DFT results

Crystal	Space group	System	Functional	Remark	Result
MoCl4 on Si-terminated tetragonal MoSi2(112)	-	-	r2SCAN+rVV10//rev-vdW-DF2	the same calculation in rev-vdW-DF2 missed its lab check	adsorption energy (negative if bound) -2.71 eV; formation energy (against Mo(s), HCl(g) and H2(g)) -3.54 eV
TiCl3(NCO) → TiCl3 + NCO (gas phase)	-	-	r2SCAN-D4//ωB97X-D3(BJ)	not checked against measurements	bond dissociation energy at 0 K 4.22 eV
amorphous HfO2 with 6.7 OH per nm²	-	reaction [C5H13O2Si]* + Ru(tmm)(CO)3 → [C5H13O2Si]Ru(tmm)(CO)2* + CO (Ru(tmm)(CO)3 = tricarbonyl(trimethylenemethane)ruthenium) at a full inhibitor layer of trimethoxy(propyl)silane (bound by Si(nPr)(OMe)3 + H* → SiC5H13O2* + CH4O; 2.5 per nm²), less one molecule per cell,, 1.19 nm² cell	rev-vdW-DF2//r2SCAN+rVV10	not checked against measurements; one patch of a glass that a learned potential made	reaction energy (from the separated reactants to the adsorbed products) 0.89 eV; reaction energy (from the separated reactants to the separated products) 1.04 eV
Fe(PH3)(CO)4 in the solid state	-	molecular crystal, space group Cc, 2 formula units per primitive cell	rev-vdW-DF2	-	mean Fe-C bond length 1.775 Å; mean Fe-P bond length 2.229 Å; shortest intermolecular C-H contact 2.69 Å; shortest intermolecular P-O contact 3.31 Å; shortest intermolecular O-H contact 2.65 Å; shortest intermolecular Fe-O contact 3.95 Å
free pair of neutral phosphorus and sulfur atoms	-	most stable electronic state found within the spin-unrestricted approach	scalar-relativistic CCSD(T)	unlike r2SCAN's	net number of unpaired spins (0.5 Å apart) 1
monoclinic ZrO2	P21/c	Si on Zr's site, in its lowest form at each charge	DD-r2SCAN	the supercell may bias an open shell's anisotropy; not checked against measurements	slope of the formation energy with tensile biaxial strain in the (001) plane (charge +1, Fermi level at the valence band top) 220 meV/%; slope of the formation energy with tensile strain under uniaxial stress along [100] (charge +1, Fermi level at the valence band top) -66 meV/%
the gas-phase dissociative electron attachment e⁻ + RuEt → Ru⁻ + C2H5	-	-	ωB97M-V//ωB97X-D3(BJ)	not checked against measurements; a species has a lower, rearranged form; an atom's spin-orbit lowering may be too small	thermochemical threshold energy at 0 K 1.20 eV
the gas-phase protolysis IrH(CO)4 + CH3OH → Ir(CH3O)(CO)4 + H2	-	-	ωB97X-D3(BJ)	-	Ir-O distance (new bond in the first product) 2.03 Å; Ir-O Mayer bond order (new bond in the first product) 0.64; Hirshfeld charge on the Ir in the first product 0.10 e; H-H distance (new bond in the second product) 0.76 Å; H-H Mayer bond order (new bond in the second product) 1.00
aq. reaction producing P(O)(OH)2(OGeF3) + Ge(OH)4 from H3PO4 + Ge(OH)3(OGeF3)	-	1 mol dm⁻³ in pure water, undissociated forms, no explicit solvent	PBE0-D3(BJ)/SMD//B3LYP-D4	checked against only a few measurements	Gibbs energy of reaction at 25 °C 14.8 kJ/mol
an N vacancy near the interface of Si3N4 on the polar faces of Al0.25Ga0.75N	-	2.3 Å into the amorphous Si3N4 from interface 2, the N face, (000-1), of Al0.25Ga0.75N against Si3N4, at a site bonded to 3 Si	HISS	one site in one model; a nearby site is lower; a lower state of another sort isn't counted; the defect moves or rebonds away from this site; not converged with the cell's size; the same calculation in HSE06 missed its lab check	effective correlation energy U (charge 0) -0.87 eV; effective correlation energy U (charge -1) 3.61 eV
the gas-phase reaction TiH2 → TiH + H	-	-	a collision-limit estimate on ωB97M-V//PBE0-D3(BJ)	not checked against measurements	log10 of an upper bound on the high-pressure rate constant in s⁻¹ (200 °C) -13.9; log10 of an upper bound on the high-pressure rate constant in s⁻¹ (300 °C) -8.7; log10 of an upper bound on the high-pressure rate constant in s⁻¹ (400 °C) -5.1
amorphous In-Ga-Zn oxide (In:Ga:Zn = 4:2:3)	-	O atom (bonded to 2 In and 1 Zn; 3.75 Å from the defect) at an O vacancy holding one H (charge -1; as H on metal; the missing O was bonded to 1 In, 1 Ga and 2 Zn; nearest metals In at 1.4 Å, In at 2.1 Å, In at 2.1 Å, Zn at 3.0 Å and Ga at 3.4 Å)	HSE06 on r2SCAN geometries	such values missed their lab check; a learned potential made the glass; metals trap two of the electrons, and in HSE06 such forms are almost never as stable as charge +1	quadrupole coupling C_Q of ¹⁷O 5.62 MHz
corundum (aluminium oxide)	-	O vacancy neighboring a substitutional N impurity at the O site, charge -1, atom: Al with 4 O at 1.86 to 2.02 Å and 1 N at 1.88 Å, 1.9 Å from the defect	r2SCAN	-	Bader charge of Al (ground state) 2.45 e; change in the Bader charge of Al (from the perfect crystal) -0.06 e
H2S adsorption complex on clean Ti(0001)	-	coverage 0.84 per nm², reacted: split into S (on Ti) and 2 × H (on Ti), 2 S-H bonds opened	r2SCAN+rVV10	this method missed its lab check; the slab's magnetism is unchecked; the slab's magnetism is probably much exaggerated; other products may be lower	reactive adsorption energy from the gas (negative if exothermic) -5.91 eV
wurtzite AlN with 8.33% Zn and 4.17% Ta on the cation sublattice	-	stress-free, single Al42Zn4Ta2N48 special quasirandom structure, lowest-barrier path found without constraints for polarization reversal in 48 formula units	HSE06 on r2SCAN+rVV10 geometries	not checked against measurements	switching barrier 83.1 meV per formula unit
SiH/δ-Ni2Si(100), Ni-terminated surface (lattice constants c > a > b)	-	slab cell with a surface area of 1.05 nm²	rev-vdW-DF2	the surface itself rearranges; at best metastable in rev-vdW-DF2	work function (17.2 per nm²) 4.50 eV; mean Bader charge per adsorbate (17.2 per nm²) 0.20 e
gas-phase dissociative ionization e⁻ + ScH(NHMe)2 → ScH(NHMe)⁺ + NHMe + 2 e⁻	-	-	PBE0-D3(BJ)//ωB97X-D3(BJ)	not checked against measurements	thermochemical threshold energy at 0 K 9.91 eV
free pair of neutral oxygen and magnesium atoms	-	lowest state found, E_int/V_nn, with V_nn the nuclear repulsion energy	scalar-relativistic r2SCAN	not checked against measurements	screening function (1.3 Å apart) 0.00235; screening function (1.4 Å apart) -0.000181; screening function (1.5 Å apart) -0.00183
reactant complex of the gas-phase reaction Hf(CH3O)3Cp + cyclo[OSiH2OSiH2] → Hf(OSiH2OSiH2OCH3)(CH3O)2Cp	-	singlet; second reactant: a molecular model of a siloxane ring of two Si; surface modeled: silica	ωB97M-V//ωB97X-D3(BJ)	not checked against measurements	enthalpy at 298 K relative to the separated reactants -57.7 kJ/mol
zinc-blende GaAs	F-43m	interstitial Al, charge +3, no free-carrier scattering, 1e20 defects/cm³, 300 K, relaxation-time approximation	PBEsol (partly with r2SCAN force constants) + T-matrix and Boltzmann transport	the same calculation in r2SCAN missed its lab check on dopants that give free carriers; the defect's scattering is probably a little low	phonon frequency (below which 50% of the heat is carried) 1.2 THz; phonon mean free path (below which 50% of the heat is carried) 380 nm
amorphous In-Zn oxide (In:Zn = 1:3)	-	O atom (bonded to 4 Zn; 3.35 Å from the defect) at an O vacancy holding one H (charge +1; as H on metal; the missing O was bonded to 1 In and 3 Zn; nearest metals Zn at 1.7 Å, In at 2.1 Å, Zn at 2.2 Å, Zn at 2.5 Å and Zn at 3.1 Å)	r2SCAN	not checked against measurements; a learned potential made the glass; without the cell's charged background, about 0.2 eV higher per unit of positive charge; with the core hole its sign may differ	initial-state O 1s binding-energy shift (relative to its element's mean in the defect-free film) -0.02 eV; initial-state O 1s binding-energy shift (relative to the same atom without the defect) -0.16 eV
substitutional Ga on the B site next to V_N in suspended monolayer h-BN	-	-	r2SCAN+rVV10	such values missed their lab check	transition level above valence band (+1/0) 1.24 eV; transition level relative to the vacuum level (+1/0) -4.80 eV; transition level above valence band (0/-1) 3.77 eV; transition level relative to the vacuum level (0/-1) -2.27 eV
Si (silicon)	-	substitutional Au neighboring substitutional Al, total magnetic moment 1 μB for q = -1 and 0 μB for q = -2	HSE06	-	mass-weighted displacement ΔQ between the charge states (-1/-2) 2.29 amu^½ Å; largest displacement of an atom between the charge states (-1/-2) 0.12 Å
a-InGaZnO4 (cooling rate 3 K/ps)	-	O atom (neighbours In at 2.19 Å (which has 5 O), In at 2.21 Å (5 O), In at 2.23 Å (5 O), In at 2.32 Å (6 O); 2.64 Å from the defect) at an O vacancy (charge +1; the missing O was bonded to 2 In and 1 Zn; nearest metals Zn at 1.9 Å, In at 2.0 Å, In at 2.0 Å, Ga at 3.3 Å and Zn at 3.6 Å)	r2SCAN	not checked against measurements; a learned potential made the glass; this form is never the stable one in HSE06	isotropic ¹⁷O hyperfine coupling -107 MHz; principal ¹⁷O hyperfine value (smallest in size) -93.0 MHz; principal ¹⁷O hyperfine value (middle in size) -94.0 MHz; principal ¹⁷O hyperfine value (largest in size) -134 MHz
gas-phase reaction Hdmap → CH3C(CH2)OH + HN(CH3)2	-	Hdmap: 1-dimethylamino-2-propanol	r2SCAN-D4//PBE0-D3(BJ)	not checked against measurements	reaction enthalpy at 298 K 59.1 kJ/mol
free pair of neutral aluminum and titanium atoms	-	energetically lowest electronic state obtained	scalar-relativistic r2SCAN	-	energy of the next electron configuration found above the lowest (2 Å apart) 0.44 eV; energy of the next electron configuration found above the lowest (2.2 Å apart) 0.58 eV
gas-phase dissociation Ru(C2Me2)(CO)4 → Ru(C2Me2)(CO)3 + CO	-	C2Me2: 2-butyne	ωB97M-V//ωB97X-D3(BJ)	not checked against measurements	bond dissociation energy at 0 K 0.87 eV
CH3C(O)CHC(CH2)O* → CH3C(O)CHCCH2* + O* on Al/Sc-terminated Al3Sc(111)	-	-	optB88-vdW//rev-vdW-DF2	not checked against measurements	reaction energy (each species adsorbed separately) -1.48 eV
amorphous SiO2 surface with 4.1 OH groups per nm²	-	band of the O-H stretch of OH bonded to Si (2 modes per cell) at the reacting site before the step O-H* + Hf(NEtMe)4 → O-Hf(NEtMe)3* + HNEtMe, 1.5 nm² per periodic cell	r2SCAN+rVV10	such values missed their lab check in r2SCAN+rVV10; one small patch, and a learned potential made the glass	harmonic wavenumber (intensity-weighted mean) 3843 cm-1; anharmonic wavenumber (Morse estimate) 3657 cm-1; harmonic wavenumber with D in place of H 2799 cm-1
Zr2SbP	P6_3/mmc	after r2SCAN structural relaxation	r2SCAN + SOC	-	ballistic conductance per area (across the (0001) plane) 0.149 ×10¹⁵ S/m²; ballistic conductance per area (across the (10-10) plane) 0.194 ×10¹⁵ S/m²; ballistic conductance per area (across the (11-20) plane) 0.199 ×10¹⁵ S/m²; ballistic conductance per area (across the (10-11) plane) 0.194 ×10¹⁵ S/m²
gas-phase reaction Zr(NMe2)4 → Zr(NMe2)3 + NMe2	-	-	ωB97M-V//PBE0-D3(BJ)	not checked against measurements	bond dissociation enthalpy at 298 K 367.7 kJ/mol; Gibbs energy of reaction at 298 K and 1 bar 314 kJ/mol; Gibbs energy of reaction at 500 K and 1 bar 275 kJ/mol; Gibbs energy of reaction at 700 K and 1 bar 237 kJ/mol
gaseous SiCpMe3	-	name: (cyclopentadienyl)trimethylsilane	ωB97M-V without VV10//ωB97X-D3(BJ)	not checked against measurements	mean static electronic polarizability 17.7 Å³